Simulation summary

crystal & space group & system & functional & remark & formation energy [eV per atom] & measured \\
\hline
barium metatantalate & Pbam, no. 55 & - & DFT-PBEsol & - & -3.09 & - \\
ordered Sn0.5Ge0.5Se0.25Te0.75 & Pm, no. 6 & - & DFT (LDA) & doubtful: it includes the strain energy of another functional's geometry & -0.18 & - \\
ordered SnSi1.5Ge0.5C2 & P3m1, no. 156 & - & PET-OMAD-S (machine-learned potential) & - & 0.44 & - \\
HfZrTi2Ge2Si6 & C2 & - & DFT-PBEsol & - & -0.59 & - \\
VAlBi & P3112 & - & AM05 & doubtful: it includes the strain energy of another functional's geometry & 0.20 & - \\
ordered PtGe0.5Si0.5 & Pmn21, no. 31 & - & DFT-PBEsol & doubtful: it includes the strain energy of another functional's geometry & -0.60 & - \\
CrB4 & Immm & - & DFT (LDA) & - & -0.35 & - \\
ordered CsMg0.5Cd0.5Br3 & P-3m1, no. 164 & - & DFT-PBEsol & - & -1.60 & - \\
ordered AlP0.5As0.25Sb0.25 & Cm, no. 8 & - & DFT-PBEsol & doubtful: it includes the strain energy of another functional's geometry & -0.37 & - \\
ordered Hf0.5Ti0.5TaO4 & I4/mmm, no. 139 & - & MACE-MPA-0 (machine-learned potential) & - & -2.98 & - \\
TiMo5 & P4/mmm & - & DFT (LDA) & doubtful: it includes the strain energy of another functional's geometry & -0.08 & - \\
ordered Cd0.25Hg0.75S0.125Se0.125Te0.75 & Pm, no. 6 & - & MACE-MPA-0+D3(BJ) (machine-learned potential) & - & -0.19 & - \\
SrCaTi2O6 & I-42m & - & DFT-PBE & - & -3.13 & - \\
PbHgTe2 & R3m, no. 160 & - & r2SCAN+D3(BJ) & - & -0.15 & - \\
HfTi2Nb3N6 & C2/m & - & DFT-PBEsol & - & -1.54 & - \\
ScInGa3AlN6 & Cm, no. 8 & - & AM05 & - & -0.82 & - \\
titanium mononitride & - & - & DFT-PBEsol & doubtful: it includes the strain energy of another functional's geometry & -1.95 & formation enthalpy -336.8 kJ/mol (NaCl type, 298 K) \\
ZnSc2S4 & Fd-3m & - & DFT-r2SCAN & - & -1.86 & - \\
Cs2PbSnI6 & P4/mmm, no. 123 & - & SevenNet-l3i5 (machine-learned potential) & - & -1.09 & - \\
Y3In3AlGaN8 & Cm, no. 8 & - & DFT-PBEsol & doubtful: it includes the strain energy of another functional's geometry & -0.73 & - \\
2H-Si0.5Ge0.5 & - & - & DFT-r2SCAN & doubtful: it includes the strain energy of another functional's geometry & 0.04 & - \\
TiSnS2Se2 & P2/m, no. 10 & ultrathin sheet, 1-layer & PET-OMAD-S (machine-learned potential) & doubtful: it includes the strain energy of another functional's geometry & -0.75 & - \\
Ga6As3PN2 & P1 & - & DFT-PBEsol & - & -0.32 & - \\
wurtz-stannite CdCu2SiSe4 & - & - & DFT-PBE & doubtful: it includes the strain energy of another functional's geometry & -0.37 & - \\